r²SCAN gives SiSbAsO7 in P63 a density of 4.058 g/cm³, a mean distance to the nearest neighbour of 1.740 Å, a lattice constant a of 4.943 Å, a lattice constant c of 13.02 Å, a mean distance from Sb to its 4 nearest neighbours of 1.865 Å and a mean distance from As to its 4 nearest neighbours of 1.699 Å.

GGA-PBEsol gives Zn incorporated on the B sublattice (site 1 of 4) in GaB$_{2}$As$_{3}$ in P3m1, #156 (1 out of 16) a substitution energy of -0.39 eV.

PET-OMAD-S+D3(BJ) (machine-learned potential) predicts that SiSeS in Ima2, #46 has a formation energy of -0.55 eV per atom.

GGA-PBEsol predicts that TiSiC$_{2}$ in P6$_{3}$mc, #186 (remark: doubtful: it includes the strain energy of another functional's geometry) has a formation energy of -0.10 eV per atom.